With r2SCAN, we obtain for an In atom (bonded to 5 O; to 6 O without the defect; 2.55 Å from the defect) at an O vacancy (charge +2; the missing O was bonded to 2 In and 1 Ga; nearest metals In at 2.6 Å, In at 2.6 Å, Zn at 2.8 Å, In at 2.9 Å and Ga at 3.1 Å) in a-InGaZnO4 (cooling rate 270 K/ps) (remark: such values missed their lab check, which had only other elements; a learned potential made the glass) a ¹¹⁵In C_Q of 274 MHz and a quadrupolar asymmetry of 0.85.